Calculated properties

- Mg4Ir2GeSi (space group P-6m2), (11-20) surface, 6.3 Å film: PET-OMat-S (machine-learned potential) surface energy γ 1.16 J m-2
- Cu1 In3 (110) (space group P2<sub>1</sub>/m), slab thickness = 7.1 Å: r²SCAN (remark: doubtful) D(E) averaged from about 0.2 eV below to about 0.2 eV above E<sub>F</sub> 0.349 states/eV per atom
- Zr3PtCu2Al3 (space group P31m), neutral Zr vacancy, 27-atom cell, from the pure elements: rev-vdW-DF2 (remark: doubtful: it includes the strain energy of another functional's geometry) ΔE<sub>f</sub> 3.61 eV
- Li3SmBi2 (space group P-3m1): r²SCAN D(E) averaged from about 0.2 eV below to about 0.2 eV above E<sub>F</sub> 0.896 states/eV per atom, DOS spin polarization near E<sub>F</sub> 77.71 %, highest spin magnetic moment among all atomic sites 5.254 μB
- Al1 Hf2 (space group I4/mcm): r²SCAN D(E) averaged from about 0.4 eV below to about 0.4 eV above E<sub>F</sub> 0.968 states/eV per atom
- Ga2 Rh1 Sr6 (10-10) (space group P-62m), slab thickness = 22.9 Å: GGA-PBEsol surface energy γ 0.54 J m-2
- In2 Mg1 P2 (10-10) (space group P6<sub>3</sub>/mmc), slab thickness = 10.2 Å: DFT-LDA computed band gap E<sub>g</sub> 0.00 eV
- InNiGe (space group F-43m), (110) surface, 4.2 Å film: HSE D(E) averaged from about 0.2 eV below to about 0.2 eV above E<sub>F</sub> 0.415 states/eV per atom
- Y2NiF8 (space group C2/m), (110) surface, 16.5 Å film: HSE03 net spin moment 0.18 μB per atom
- C2 Hf1 Ta1 (space group P3m1), manganese incorporated on the hafnium sublattice (site 1 of 3), substituted fraction x = 1/9: GGA-PBEsol (remark: doubtful: the cell isn't fully relaxed) substitution energy E<sub>sub</sub> 3.76 eV
- Cu4 Ga1 Pd7 (space group P-3m1), silver incorporated on the palladium sublattice (next to 6 Cu and 8 Pd), substituted fraction x = 1/21: HSE (remark: doubtful: it includes the strain energy of another functional's geometry) substitution energy E<sub>sub</sub> 0.06 eV
- Co1 Ru5 Ta4 (space group C2/m): r²SCAN density 14.25 g cm⁻³, average nearest-neighbour interatomic distance 2.609 Å, cell parameter a 14.21 Å, unit cell dimension b 4.200 Å, cell parameter along the c axis 5.358 Å, lattice parameter β (conventional cell) 110.1 deg
- Ba3 Co1 Mn2 O9 (space group R3m), neutral missing oxygen atom (site 1 of 3), 30-atom supercell, elemental reference states: GGA-PBEsol ΔE<sub>f</sub> 2.79 eV
- V5Al (space group Cmmm), (100) surface, 8.6 Å film: GGA-PBEsol work function φ 4.97 eV
- SrTe (space group P63/mmc), (10-10) surface, 4.0 Å film: HSE average nearest-neighbour interatomic distance 3.198 Å, film thickness (nucleus to nucleus) 1.687 Å, separation of the closest pair of atoms 3.198 Å
- Ba8Bi5Te (space group I-4), neutral C interstitial, 28-atom cell: r²SCAN maximum change in position of a host atom 0.470 Å
- bixbyite In<sub>2</sub>O<sub>3</sub>, arsenic incorporated on the indium sublattice (site 1 of 2), substituted fraction x = 1/16: TM (remark: doubtful: it includes the strain energy of another functional's geometry) substitution energy E<sub>sub</sub> 2.27 eV
- Al1 C2 Nb4 (space group Cmcm), tin incorporated on the aluminum sublattice, substituted fraction x = 1/4: OFR2 (remark: doubtful: it includes the strain energy of another functional's geometry) substitution energy E<sub>sub</sub> 0.88 eV
- Ca2ScMoO6 (space group C2/m), Ta substituting for Mo, 1 in 4: HISS total magnetic moment per cell 3 μB, highest spin magnetic moment among all atomic sites 0.620 μB
- P3 Pd2 Pt2 Sr2 (100) (space group I-4m2), slab thickness = 4.2 Å: HSE work function φ 3.88 eV
- Ag1 Au2 (100) (space group Cmcm), slab thickness = 6.1 Å: WC work function φ 4.82 eV
- Cd4 Mn1 S4 Se1 (100) (space group I-4), slab thickness = 9.2 Å: HSE highest spin magnetic moment among all atomic sites 4.413 μB
- NdRh2B2C (space group I4/mmm): r²SCAN computed band gap E<sub>g</sub> 0.00 eV
- Ba1 S3 Sn1 (space group Pnma): r2SCAN+D3(BJ) computed minimum vertical band gap 1.395 eV